BaZn2 (space group Imma), Ca substitutional on Ba (Ca_Ba), 1 in every 8 substituted
functional: DFT-PBEsol
substitution energy: -0.1 eV

ζ′-Au5Sn, vanadium substitutional on Sn, 1 in every 4 substituted
functional: DFT-PBEsol
remark: doubtful
substitution energy: 0.7 eV

La3InO6 (space group Cmc21), Pb substitutional on In (Pb_In), 1 in every 4 substituted
functional: DFT-PBEsol
substitution energy: 1.9 eV

In2Al2AsSb3 (space group Cm), Ge substitutional on As (Ge_As) (next to 3 Al and 1 In), 1 in every 6 substituted
functional: r2SCAN+D3(BJ)-ATM
remark: doubtful: it includes the strain energy of another functional's geometry
substitution energy: 1.0 eV

orpiment (arsenic trisulfide), Te substitutional on S (Te_S) (site 1 of 3), 1 in every 24 substituted
functional: HSE06+D3(BJ)
remark: doubtful: it includes the strain energy of another functional's geometry
substitution energy: 0.5 eV

Zr5C3Sn2 (space group C2/m), B substitutional on C (B_C) (site 2 of 2), 1 in every 9 substituted
functional: hybrid DFT (HSE06)
remark: doubtful: it includes the strain energy of another functional's geometry
substitution energy: 0.8 eV

LaPd2Al3 (space group P6/mmm), In substitutional on Pd (In_Pd), 1 in every 12 substituted
functional: MACE-MPA-0 (machine-learned potential)
substitution energy: 2.0 eV

Ti5GeSb2 (space group C2/c), In substitutional on Ge (In_Ge), 1 in every 4 substituted
functional: DFT (r2SCAN)
substitution energy: 1.6 eV

MgZn3S4 (space group P-43m), As substituting for S, 1 in 16
functional: hybrid DFT (HSE06)
remark: doubtful: it includes the strain energy of another functional's geometry
substitution energy: 2.9 eV

In4AlP4Sb (space group I-4m2), As substitutional on P (As_P) (next to 4 In), 1 in every 12 substituted
functional: SG4
remark: doubtful: it includes the strain energy of another functional's geometry
substitution energy: 0.0 eV

inverse Heusler Fe2CoSi, Ni substitutional on Co (Ni_Co), 1 in every 8 substituted
functional: SevenNet-l3i5 (machine-learned potential)
substitution energy: 0.2 eV

HfZr3N2 (space group Cmmm), Nb substituting for Hf, 1 in 4
functional: GAM
substitution energy: 0.6 eV

La2Zr2GeO9 (space group C2/m), N substitutional on O (N_O) (site 3 of 7), 1 in every 18 substituted
functional: r2SCAN+D3(BJ)-ATM
substitution energy: 5.0 eV

Sr4SbTe3 (space group Pm-3m), Bi substituting for Sb, 1 in 4
functional: DFT-PBEsol
substitution energy: 0.2 eV

baddeleyite-type titanium dioxide, Cu substitutional on Ti (Cu_Ti), 1 in every 8 substituted
functional: DFT-PBEsol
substitution energy: 9.9 eV

orthorhombic MnAl6, Au substitutional on Al (Au_Al) (site 1 of 3), 1 in every 24 substituted
functional: rMS-RPBEl
remark: doubtful: it includes the strain energy of another functional's geometry
substitution energy: -0.4 eV

Ti5Mo3C2N2 (space group C2), P substitutional on C (P_C) (next to 3 Mo and 3 Ti), 1 in every 6 substituted
functional: DFT-PBEsol
substitution energy: 1.7 eV

red lead (space group Pbam), Hf substitutional on Pb (Hf_Pb) (site 1 of 2), 1 in every 12 substituted
functional: DFT (r2SCAN)
remark: doubtful
substitution energy: -7.7 eV

Sn2S3Te, Bi substitutional on Sn (Bi_Sn) (next to 4 S and 2 Te) in a sheet, 1 in every 12 substituted
functional: hybrid DFT (HSE06)
remark: doubtful: it includes the strain energy of another functional's geometry
substitution energy: 1.3 eV

MnFeSn4 (space group I422), Re substitutional on Mn (Re_Mn), 1 in every 4 substituted
functional: DFT-PBEsol
substitution energy: 0.5 eV

NbFeIrNi (space group Pmmm), Pd substitutional on Ni (Pd_Ni), 1 in every 8 substituted
functional: r2SCAN+rVV10
remark: doubtful: it includes the strain energy of another functional's geometry
substitution energy: 0.1 eV

A15 Nb3Au, Zn substitutional on Nb (Zn_Nb), 1 in every 24 substituted
functional: SevenNet-l3i5 (machine-learned potential)
substitution energy: 0.3 eV

HfCuSn (space group P31m), Au substitutional on Cu (Au_Cu), 1 in every 9 substituted
functional: hybrid DFT (HSE06)
substitution energy: 0.0 eV

Ga2Al3N5 (space group Imm2), Sn substituting for Al (site 2 of 2), 1 in 15
functional: BEEF-vdW
remark: doubtful: it includes the strain energy of another functional's geometry
substitution energy: 5.3 eV